Compound & System & Method & Remark & Result \\
\hline
B–O bond cleavage in the borosilicate glass cluster model [B(OH)F2-OSiH3]⁻ by OH⁻ in aqueous solution & 3 further explicit waters, etchant at 1 mol/L, dissociative path & r²SCAN-D4/SMD//B3LYP-D4 & this method missed its lab check; continuum solvation is poor at so high a charge & ΔG(separated reactants → reactant complex) at 25 °C 25.2 kJ mol⁻¹; Gibbs energy of the first transition state relative to the separated reactants (B-O breaks, 25 °C) 79.8 kJ/mol; relative Gibbs free energy of the intermediate at 25 °C (bond broken and not replaced, separated reactants = 0) 63.5 kJ mol⁻¹; ΔG‡ of TS2 (B–O bond making with H transfer, 25 °C) measured from the separated reactants 80.7 kJ mol⁻¹; Gibbs free energy of the product complex relative to the separated reactants at 25 °C 3.3 kJ mol⁻¹ \\
aqueous-phase attack of the OH⁻ ion that cleaves the Si–N bond of Si(NH2)(OH)2-NH2 (a cluster representing silicon nitride) & 3 further explicit waters, etchant at 1 mol/L, associative path & ωB97M-V/C-PCM//B3LYP-D4 & this method missed its lab check & ΔG(separated reactants → reactant complex) at 25 °C 4.3 kJ mol⁻¹; activation free energy ΔG‡ from the isolated reactants to TS1 at 25 °C (H transfer with formation of the Si-O bond) 48.7 kJ mol⁻¹; ΔG of the first intermediate (adduct) vs. separated reactants at 25 °C 27.1 kJ mol⁻¹; ΔG(separated reactants → TS2) at 25 °C (H transfer) 37.4 kJ mol⁻¹; free energy of intermediate 2 (an adduct) with respect to the isolated reactants at 25 °C 11.8 kJ mol⁻¹; ΔG‡ for H transfer via TS3 measured from the separated reactants at 25 °C 25.8 kJ mol⁻¹ \\
the aqueous oxidation of the In-Sb bond of In(OH)2(H2O)-SbH2 (a cluster model of InSb) by Br2 & 3 further explicit waters, etchant at 1 mol/L & LC-ωPBE-D3(BJ)/SMD//B3LYP-D4 & this method missed its lab check; includes the metal's uptake of water; the metal may hold too few waters & ΔG(separated reactants → reactant complex) at 25 °C 30.1 kJ mol⁻¹; Gibbs free energy of the product complex relative to the separated reactants at 25 °C -285.8 kJ mol⁻¹ \\
oxidation by aqueous HO2⁻ of the Si–H bond in silicon modeled as a SiH(SiH3)2–H cluster & no further explicit waters, etchant at 1 mol/L & ωB97M-V/SMD//B3LYP-D4 & this method missed its lab check; with so few waters the separated reactants lie too high, so the etchant seems too reactive & ΔG(separated reactants → reactant complex) at 25 °C 23.7 kJ mol⁻¹; Gibbs free energy of the product complex relative to the separated reactants at 25 °C -424.2 kJ mol⁻¹ \\
OH⁻-mediated Sn–O bond scission in the SnO2 model cluster Sn(OH)2F-OSn(OH)3 in water & 3 further explicit waters, etchant at 1 mol/L, hydrolysis & r²SCAN-D4/SMD//B3LYP-D4 & this method missed its lab check; includes the metal's uptake of water; the metal may hold too few waters; forms with a further bridge, which can be much lower, were left out & ΔG(separated reactants → reactant complex) at 25 °C -159.9 kJ mol⁻¹; Gibbs energy of the activated complex for tin–oxygen bond rupture minus that of the isolated reactants at 25 °C -115.6 kJ mol⁻¹; Gibbs free energy of the product complex relative to the separated reactants at 25 °C -141.6 kJ mol⁻¹ \\
aqueous cleavage of the Ge-Si bond of Ge(OSiH3)(SiH3)2-SiH3 (a cluster model of SiGe under its native oxide) by F⁻ & 3 further explicit waters, etchant at 1 mol/L, associative path & ωB97M-V/C-PCM//B3LYP-D4 & this method missed its lab check & ΔG(separated reactants → reactant complex) at 25 °C 18.7 kJ mol⁻¹; ΔG of the first intermediate (adduct) vs. separated reactants at 25 °C 23.8 kJ mol⁻¹; second-intermediate free energy referenced to the free reactants (bond broken, entering group bonded to the centre, 25 °C) 131.4 kJ mol⁻¹; ΔG‡ for H transfer via TS3 measured from the separated reactants at 25 °C 137.0 kJ mol⁻¹; Gibbs free energy of the product complex relative to the separated reactants at 25 °C 8.4 kJ mol⁻¹ \\
SiGe cluster model Si(GeH3)2(OH)-H undergoing Si-H oxidation by aqueous HO2⁻ & 3 further explicit waters, etchant at 1 mol/L, multistep oxidation & ωB97M-V/C-PCM//B3LYP-D4 & this method missed its lab check & ΔG(separated reactants → reactant complex) at 25 °C -21.5 kJ mol⁻¹; Gibbs free energy of the first transition state (Si-O bond formation) relative to the separated reactants at 25 °C 11.6 kJ mol⁻¹; relative Gibbs energy of the intermediate adduct (25 °C, separated reactants taken as zero) -19.2 kJ mol⁻¹; Gibbs free energy of the product complex relative to the separated reactants at 25 °C -446.6 kJ mol⁻¹ \\
the aqueous cleavage of the Ga-Sb bond of GaCl2(H2O)-SbH2 (a cluster model of GaSb) by HCl & 3 further explicit waters, etchant at 1 mol/L, its parts already together, a path on which the metal first binds the new group & PBE0-D3(BJ)/SMD//B3LYP-D4 & this method missed its lab check; includes the metal's uptake of water; the metal may hold too few waters & ΔG(separated reactants → reactant complex) at 25 °C 3.9 kJ mol⁻¹; Gibbs energy at 25 °C of transition state 1 (Ga–Cl formation with Ga–O scission) with respect to the infinitely separated reactants 38.8 kJ mol⁻¹; ΔG for forming the first intermediate, with the bond unbroken and a new non-water ligand on the metal, from the separate reactants at 25 °C -18.3 kJ mol⁻¹; ΔG(separated reactants → TS2) at 25 °C (H transfer) 48.7 kJ mol⁻¹; free energy of intermediate 2, with the bond unbroken and a new non-aqua ligand on the metal centre, relative to the isolated reactants at 25 °C 29.3 kJ mol⁻¹; ΔG(TS3, Ga–Sb cleavage) vs. separated reactants at 25 °C 50.7 kJ mol⁻¹ \\
the aqueous cleavage of the Si-O bond of Si(OSiH3)2F-OSiH3 (a cluster model of SiO2) by water (helped by ethylenediamine) & 3 further explicit waters, etchant at 1 mol/L, associative path & ωB97M-V/SMD//B3LYP-D4 & this method missed its lab check & ΔG(separated reactants → reactant complex) at 25 °C 35.2 kJ mol⁻¹; activation free energy ΔG‡ from the isolated reactants to TS1 at 25 °C (H transfer with formation of the Si-O bond) 40.1 kJ mol⁻¹; ΔG of the first intermediate (adduct) vs. separated reactants at 25 °C -7.0 kJ mol⁻¹; free energy of intermediate 2 (an adduct) with respect to the isolated reactants at 25 °C 18.9 kJ mol⁻¹; ΔG(TS3, Si–O cleavage) vs. separated reactants at 25 °C 35.2 kJ mol⁻¹; Gibbs free energy of the product complex relative to the separated reactants at 25 °C 9.6 kJ mol⁻¹ \\
reaction of aqueous HF2⁻ with Si(SiH3)3-Cl (a cluster model of Si after halogen etching) that breaks the Si-Cl bond & 3 further explicit waters, etchant at 1 mol/L, direct path with no adduct & LC-ωPBE-D3(BJ)/SMD//B3LYP-D4 & this method missed its lab check & ΔG(separated reactants → reactant complex) at 25 °C 25.7 kJ mol⁻¹; Gibbs free energy of the product complex relative to the separated reactants at 25 °C -16.6 kJ mol⁻¹ \\
aqueous cleavage of the In-O bond of [In(OH)3-OSi(OH)3]⁻ (a cluster model of a silicate of In) by H2O2 (keeping its O-O bond) & 3 further explicit waters, etchant at 1 mol/L, a path on which the metal first binds the new group & PBE0-D3(BJ)/SMD//B3LYP-D4 & this method missed its lab check; includes the metal's uptake of water; the metal may hold too few waters; forms with a further bridge, which can be much lower, were left out & ΔG(separated reactants → reactant complex) at 25 °C -12.5 kJ mol⁻¹; Gibbs free energy of the first transition state (In-O bond formation) relative to the separated reactants at 25 °C -1.8 kJ mol⁻¹; ΔG for forming the first intermediate, with the bond unbroken and a new non-water ligand on the metal, from the separate reactants at 25 °C -3.6 kJ mol⁻¹; free energy of the second transition state (2 hydrogen transfers) with respect to the isolated reactants at 25 °C 20.5 kJ mol⁻¹; free energy of intermediate 2, with the bond unbroken and a new non-aqua ligand on the metal centre, relative to the isolated reactants at 25 °C 18.3 kJ mol⁻¹; ΔG(TS3, In–O cleavage) vs. separated reactants at 25 °C 24.0 kJ mol⁻¹ \\
aqueous cleavage of the Si-H bond of Si(SiH3)(PH2)(OH)-H (a cluster model of silicon with phosphorus) by OH⁻ & 3 further explicit waters, etchant at 1 mol/L, associative path & ωB97M-V/SMD//B3LYP-D4 & this method missed its lab check & ΔG(separated reactants → reactant complex) at 25 °C -16.4 kJ mol⁻¹; activation free energy ΔG‡ from the isolated reactants to TS1 at 25 °C (H transfer with formation of the Si-O bond) 35.8 kJ mol⁻¹; ΔG of the first intermediate (adduct) vs. separated reactants at 25 °C -0.5 kJ mol⁻¹; relative free energy of TS2 at 25 °C (Si-H cleavage, separated reactants taken as zero) 37.1 kJ mol⁻¹; second-intermediate free energy referenced to the free reactants (bond broken, entering group bonded to the centre, 25 °C) 20.3 kJ mol⁻¹; ΔG‡ for H transfer via TS3 measured from the separated reactants at 25 °C 20.3 kJ mol⁻¹ \\
aqueous Ti(OH)3-OTi(OH)3 + H2SO4 reaction (Ti–O cleavage, TiO2 cluster model) & 3 further explicit waters, etchant at 1 mol/L, its parts already together, a path on which the metal first binds the new group & LC-ωPBE-D3(BJ)/SMD//B3LYP-D4 & this method missed its lab check; includes the metal's uptake of water; the metal may hold too few waters; forms with a further bridge, which can be much lower, were left out & ΔG(separated reactants → reactant complex) at 25 °C -16.9 kJ mol⁻¹; Gibbs free energy of the first transition state (Ti-O bond formation) relative to the separated reactants at 25 °C 22.0 kJ mol⁻¹; ΔG of the intermediate vs. separated reactants (bond intact, new ligand other than H2O on the metal, 25 °C) -33.3 kJ mol⁻¹; Gibbs free energy of the product complex relative to the separated reactants at 25 °C -19.5 kJ mol⁻¹ \\
aqueous cleavage of the Si-N bond of Si(NH2)2-NH in the ring Si(NH2)2NH(SiH2NH) (a cluster model of silicon nitride) by water & 3 further explicit waters, in pure water, associative path & DLPNO-CCSD(T)/CBS//B3LYP-D4 plus ωB97M-V/SMD solvation & this method missed its lab check & ΔG(separated reactants → reactant complex) at 25 °C 19.2 kJ mol⁻¹; activation free energy ΔG‡ from the isolated reactants to TS1 at 25 °C (H transfer with formation of the Si-O bond) 83.3 kJ mol⁻¹; ΔG of the first intermediate (adduct) vs. separated reactants at 25 °C -18.9 kJ mol⁻¹; ΔG(separated reactants → TS2) at 25 °C (H transfer) -2.7 kJ mol⁻¹; free energy of intermediate 2 (an adduct) with respect to the isolated reactants at 25 °C -11.6 kJ mol⁻¹; Gibbs free energy of the product complex relative to the separated reactants at 25 °C -99.7 kJ mol⁻¹ \\
reaction of F⁻ with the SiGe oxide cluster model Ge(OH)3-OSi(OH)3 that breaks the Ge–O bond in aqueous solution & 3 further explicit waters, etchant at 1 mol/L, associative path & PBE0-D3(BJ)/SMD//B3LYP-D4 & this method missed its lab check & ΔG(separated reactants → reactant complex) at 25 °C -11.9 kJ mol⁻¹; Gibbs free energy of the first transition state (Ge-F bond formation) relative to the separated reactants at 25 °C 4.5 kJ mol⁻¹; relative Gibbs energy of the intermediate adduct (25 °C, separated reactants taken as zero) -9.4 kJ mol⁻¹; relative free energy of TS2 at 25 °C (Ge-O cleavage, separated reactants taken as zero) 45.5 kJ mol⁻¹; Gibbs free energy of the product complex relative to the separated reactants at 25 °C -1.9 kJ mol⁻¹ \\
Ge–H bond cleavage in GeF3-H by HF in aqueous solution & 3 further explicit waters, etchant at 1 mol/L, associative path & ωB97M-V/C-PCM//B3LYP-D4 & this method missed its lab check & ΔG(separated reactants → reactant complex) at 25 °C 40.8 kJ mol⁻¹; ΔG of the first intermediate (adduct) vs. separated reactants at 25 °C 9.9 kJ mol⁻¹; ΔG‡ of TS2 (Ge–F bond making with H transfer, 25 °C) measured from the separated reactants 54.3 kJ mol⁻¹; free energy of intermediate 2 (an adduct) with respect to the isolated reactants at 25 °C 13.3 kJ mol⁻¹; Gibbs energy of the third transition state relative to the separated reactants (Ge-H breaks and H transfer, 25 °C) 83.2 kJ/mol; Gibbs free energy of the product complex relative to the separated reactants at 25 °C -32.0 kJ mol⁻¹ \\
aqueous cleavage of the Si-N bond of Si(OPO(OH)2)(OH)2-NHSiH3 (a cluster model of nitride in phosphoric acid) by water & 3 further explicit waters, in pure water, associative path & r²SCAN-D4/SMD//B3LYP-D4 & this method missed its lab check & ΔG(separated reactants → reactant complex) at 25 °C -34.8 kJ mol⁻¹; Gibbs free energy of the first transition state (Si-O bond formation) relative to the separated reactants at 25 °C 0.4 kJ mol⁻¹; ΔG of the first intermediate (adduct) vs. separated reactants at 25 °C -6.6 kJ mol⁻¹; free energy of intermediate 2 (an adduct) with respect to the isolated reactants at 25 °C -37.5 kJ mol⁻¹; ΔG(TS3, Si–N cleavage) vs. separated reactants at 25 °C -19.7 kJ mol⁻¹; Gibbs free energy of the product complex relative to the separated reactants at 25 °C -75.6 kJ mol⁻¹ \\
acidic Al–As hydrolysis (cluster: AlCl2(H2O)-AsH2, model for: AlAs, etchant: aq. H3O⁺) & 3 further explicit waters, etchant at 1 mol/L, hydrolysis & PBE0-D3(BJ)/SMD//B3LYP-D4 & this method missed its lab check; includes the metal's uptake of water; the metal may hold too few waters & ΔG(separated reactants → reactant complex) at 25 °C 13.4 kJ mol⁻¹; G_rel of the first TS (H transfer) at 25 °C, referenced to the free reactants 28.5 kJ mol⁻¹; ΔG(separated reactants → intermediate) at 25 °C (bond intact, no new groups on the metal other than aqua ligands) -45.9 kJ mol⁻¹; Gibbs free energy of the product complex relative to the separated reactants at 25 °C -61.0 kJ mol⁻¹ \\
aqueous oxidation of the Si-H bond of Si(OSiH3)2(SiH3)-H (a cluster model of silicon's native oxide) by H2O2 & 3 further explicit waters, etchant at 1 mol/L, multistep oxidation & ωB97M-V/SMD//B3LYP-D4 & this method missed its lab check & ΔG(separated reactants → reactant complex) at 25 °C 35.3 kJ mol⁻¹; relative Gibbs energy of the intermediate adduct (25 °C, separated reactants taken as zero) 76.4 kJ mol⁻¹; Gibbs free energy change from the separate reactants to transition state 2 (O–H bond formation, Si–H and O–O bond rupture, H transfer) at 25 °C 117.3 kJ mol⁻¹; Gibbs free energy of the product complex relative to the separated reactants at 25 °C -432.9 kJ mol⁻¹ \\
HF-induced splitting of the Si–N bond in a water-solvated silicon nitride cluster (Si(NHSiH3)(NH2)2-NHSiH3) & 3 further explicit waters, etchant at 1 mol/L, associative path & ωB97M-V/C-PCM//B3LYP-D4 & this method missed its lab check & ΔG(separated reactants → reactant complex) at 25 °C 13.0 kJ mol⁻¹; Gibbs free energy of the first transition state (Si-F bond formation) relative to the separated reactants at 25 °C 20.7 kJ mol⁻¹; ΔG of the first intermediate (adduct) vs. separated reactants at 25 °C -42.2 kJ mol⁻¹; free energy of intermediate 2 (an adduct) with respect to the isolated reactants at 25 °C 27.7 kJ mol⁻¹; Gibbs free energy change for forming the third intermediate (adduct) from the isolated reactants at 25 °C 0.9 kJ mol⁻¹; Gibbs free energy of the product complex relative to the separated reactants at 25 °C -68.9 kJ mol⁻¹ \\
the aqueous oxidation of the Si-H bond of Si(OH)2F-H by HO2⁻ & 3 further explicit waters, etchant at 1 mol/L, multistep oxidation & LC-ωPBE-D3(BJ)/SMD//B3LYP-D4 & this method missed its lab check & ΔG(separated reactants → reactant complex) at 25 °C -23.1 kJ mol⁻¹; Gibbs free energy of the first transition state (Si-O bond formation) relative to the separated reactants at 25 °C 15.5 kJ mol⁻¹; relative Gibbs energy of the intermediate adduct (25 °C, separated reactants taken as zero) -21.1 kJ mol⁻¹; relative free energy ΔG of transition state 2 (H–O formation with rupture of Si–H and O–O) at 25 °C with the separated reactants taken as zero 66.2 kJ mol⁻¹; Gibbs free energy of the product complex relative to the separated reactants at 25 °C -464.3 kJ mol⁻¹ \\
HF2⁻ attack on Si(SiH3)F2-H (a cluster representing silicon) with Si–H cleavage in water & 3 further explicit waters, etchant at 1 mol/L, associative path & DLPNO-CCSD(T)/CBS//B3LYP-D4 plus ωB97M-V/SMD solvation & this method missed its lab check & ΔG(separated reactants → reactant complex) at 25 °C 18.6 kJ mol⁻¹; Gibbs free energy of the first transition state (Si-F bond formation) relative to the separated reactants at 25 °C 19.1 kJ mol⁻¹; ΔG of the first intermediate (adduct) vs. separated reactants at 25 °C -1.0 kJ mol⁻¹; ΔG‡ of TS2 (Si–F bond making with H transfer, 25 °C) measured from the separated reactants 41.8 kJ mol⁻¹; free energy of intermediate 2 (an adduct) with respect to the isolated reactants at 25 °C 40.1 kJ mol⁻¹; Gibbs energy of the third transition state relative to the separated reactants (Si-H breaks and H transfer, 25 °C) 43.2 kJ/mol \\
reaction of the SiGe model cluster Ge(SiH3)(OH)2-SiH3 with OH⁻ and N(CH3)4⁺ in water that breaks the Ge–Si bond & 3 further explicit waters, etchant at 1 mol/L, its parts already together, associative path & ωB97M-V/C-PCM//B3LYP-D4 & this method missed its lab check & ΔG(separated reactants → reactant complex) at 25 °C -4.0 kJ mol⁻¹; Gibbs free energy of the first transition state (Ge-O bond formation and 2 H transfers) relative to the separated reactants at 25 °C 21.7 kJ mol⁻¹; ΔG of the first intermediate (adduct) vs. separated reactants at 25 °C 5.6 kJ mol⁻¹; relative free energy of TS2 at 25 °C (Ge-Si cleavage, separated reactants taken as zero) 47.8 kJ mol⁻¹; second-intermediate free energy referenced to the free reactants (bond broken, entering group bonded to the centre, 25 °C) 41.5 kJ mol⁻¹; ΔG‡ for H transfer via TS3 measured from the separated reactants at 25 °C 58.0 kJ mol⁻¹ \\
aqueous cleavage of the Si-Si bond of SiH2(OH)-SiH2CH3 (a cluster model of carbon-doped silicon) by OH⁻ & 3 further explicit waters, etchant at 1 mol/L, associative path & LC-ωPBE-D3(BJ)/SMD//B3LYP-D4 & this method missed its lab check & ΔG(separated reactants → reactant complex) at 25 °C -6.5 kJ mol⁻¹; Gibbs free energy of the first transition state (Si-O bond formation) relative to the separated reactants at 25 °C 51.1 kJ mol⁻¹; relative Gibbs energy of the intermediate adduct (25 °C, separated reactants taken as zero) 22.8 kJ mol⁻¹; ΔG(TS2) vs. separated reactants (Si-Si breaks, H transfer, 25 °C) 70.5 kJ mol⁻¹; Gibbs free energy of the product complex relative to the separated reactants at 25 °C -100.3 kJ mol⁻¹ \\
the aqueous cleavage of the Si-O bond of SiH(OSiH3)2-OSiH3 (a cluster model of hydrogen silsesquioxane) by HF & 3 further explicit waters, etchant at 1 mol/L, associative path & PBE0-D3(BJ)/SMD//B3LYP-D4 & this method missed its lab check & ΔG(separated reactants → reactant complex) at 25 °C 39.5 kJ mol⁻¹; activation free energy ΔG‡ from the isolated reactants to TS1 at 25 °C (H transfer with formation of the Si-F bond) 63.5 kJ mol⁻¹; ΔG of the first intermediate (adduct) vs. separated reactants at 25 °C 53.5 kJ mol⁻¹; free energy of intermediate 2 (an adduct) with respect to the isolated reactants at 25 °C 51.4 kJ mol⁻¹; ΔG(TS3, Si–O cleavage) vs. separated reactants at 25 °C 53.1 kJ mol⁻¹; Gibbs free energy of the product complex relative to the separated reactants at 25 °C 30.3 kJ mol⁻¹ \\
bond-cleaving attack of HF on the Si–O bond of the Si cluster model SiH2(SiH3)-OH in water & 3 further explicit waters, etchant at 1 mol/L, associative path & r²SCAN-D4/SMD//B3LYP-D4 & this method missed its lab check & ΔG(separated reactants → reactant complex) at 25 °C 15.9 kJ mol⁻¹; ΔG of the first intermediate (adduct) vs. separated reactants at 25 °C 48.0 kJ mol⁻¹; free energy of intermediate 2 (an adduct) with respect to the isolated reactants at 25 °C 12.8 kJ mol⁻¹; Gibbs free energy of the product complex relative to the separated reactants at 25 °C 12.1 kJ mol⁻¹ \\
aqueous Si-N acid hydrolysis of Si(NH2)2F-NH2 (SiN cluster model) with H3O⁺ & 3 further explicit waters, etchant at 1 mol/L, associative path & ωB97M-V/SMD//B3LYP-D4 & this method missed its lab check & ΔG(separated reactants → reactant complex) at 25 °C -3.5 kJ mol⁻¹; Gibbs free energy of the first transition state (Si-O bond formation) relative to the separated reactants at 25 °C 6.5 kJ mol⁻¹; ΔG of the first intermediate (adduct) vs. separated reactants at 25 °C -22.9 kJ mol⁻¹; free energy of intermediate 2 (an adduct) with respect to the isolated reactants at 25 °C -22.9 kJ mol⁻¹; Gibbs free energy change for forming the third intermediate (adduct) from the isolated reactants at 25 °C -14.9 kJ mol⁻¹; ΔG(INT4) vs. separated reactants (adduct, 25 °C) -80.7 kJ mol⁻¹ \\
the aqueous cleavage of the Ga-As bond of Ga(OH)2(H2O)-AsH2 (a cluster model of GaAs) by H3PO4 & no further explicit waters, etchant at 1 mol/L, a path on which the metal first binds the new group & PBE0-D3(BJ)/SMD//B3LYP-D4 & this method missed its lab check; includes the metal's uptake of water; the metal may hold too few waters & ΔG(separated reactants → reactant complex) at 25 °C -41.8 kJ mol⁻¹; Gibbs free energy of the first transition state (Ga-O bond formation) relative to the separated reactants at 25 °C -3.9 kJ mol⁻¹; ΔG for forming the first intermediate, with the bond unbroken and a new non-water ligand on the metal, from the separate reactants at 25 °C -58.2 kJ mol⁻¹; free energy of the second transition state (3 hydrogen transfers) with respect to the isolated reactants at 25 °C 4.9 kJ mol⁻¹; free energy of intermediate 2, with the bond unbroken and a new non-aqua ligand on the metal centre, relative to the isolated reactants at 25 °C -30.0 kJ mol⁻¹; Gibbs free energy of the product complex relative to the separated reactants at 25 °C -18.4 kJ mol⁻¹ \\
the aqueous cleavage of the Si-N bond of Si(NH2)2F-NHSiH3 (a cluster model of silicon nitride) by HF with H3O⁺ & 3 further explicit waters, etchant at 1 mol/L, its parts already together, associative path & r²SCAN-D4/SMD//B3LYP-D4 & this method missed its lab check & ΔG(separated reactants → reactant complex) at 25 °C -14.1 kJ mol⁻¹; Gibbs free energy of the first transition state (Si-F bond formation and 3 H transfers) relative to the separated reactants at 25 °C -7.2 kJ mol⁻¹; ΔG of the first intermediate (adduct) vs. separated reactants at 25 °C -92.2 kJ mol⁻¹; G_rel(TS2) at 25 °C (Si–O bond making, isolated reactants = 0) -79.1 kJ mol⁻¹; free energy of intermediate 2 (an adduct) with respect to the isolated reactants at 25 °C -111.6 kJ mol⁻¹; Gibbs free energy change for forming the third intermediate (adduct) from the isolated reactants at 25 °C -101.4 kJ mol⁻¹ \\
aqueous cleavage of the Si-H bond of Si(OH)-H on an edge of a ten-atom cage cut from silicon and capped with H, as on a (100) face (a cluster model of silicon) by F⁻ & 3 further explicit waters, etchant at 1 mol/L, associative path & ωB97M-V/C-PCM//B3LYP-D4 & this method missed its lab check & ΔG(separated reactants → reactant complex) at 25 °C 20.6 kJ mol⁻¹; relative Gibbs energy of the intermediate adduct (25 °C, separated reactants taken as zero) 18.8 kJ mol⁻¹; TS2 free energy referenced to the infinitely separated reactants (Si–H bond rupture and 2-fold H transfer, 25 °C) 80.0 kJ mol⁻¹; Gibbs free energy of the product complex relative to the separated reactants at 25 °C -50.3 kJ mol⁻¹ \\
aqueous cleavage of the Hf-O bond of Hf(OH)3-OSi(OH)3 (a cluster model of a silicate of Hf) by acid hydrolysis with H3O⁺ & 3 further explicit waters, etchant at 1 mol/L, hydrolysis & ωB97M-V/SMD//B3LYP-D4 & this method missed its lab check; includes the metal's uptake of water; the metal may hold too few waters; forms with a further bridge, which can be much lower, were left out & ΔG(separated reactants → reactant complex) at 25 °C -65.5 kJ mol⁻¹; Gibbs energy of the activated complex for hafnium–oxygen bond rupture minus that of the isolated reactants at 25 °C 1.0 kJ mol⁻¹; Gibbs free energy of the product complex relative to the separated reactants at 25 °C -44.3 kJ mol⁻¹ \\
cleavage of the Ge–Ge bond in the Ge cluster model Ge(GeH3)3-GeH3 by aqueous OH⁻ & 3 further explicit waters, etchant at 1 mol/L, direct path with no adduct & ωB97M-V/C-PCM//B3LYP-D4 & this method missed its lab check & ΔG(separated reactants → reactant complex) at 25 °C 43.9 kJ mol⁻¹; G_rel of TS1 (Ge-O formation, Ge-Ge scission, H transfer, T = 25 °C, isolated reactants as zero) 84.3 kJ mol⁻¹; G_rel of the intermediate after bond scission and attachment of a new group to the center (25 °C, reference: separated reactants) 92.2 kJ mol⁻¹; ΔG(separated reactants → TS2) at 25 °C (H transfer) 115.1 kJ mol⁻¹; Gibbs free energy of the product complex relative to the separated reactants at 25 °C 50.6 kJ mol⁻¹ \\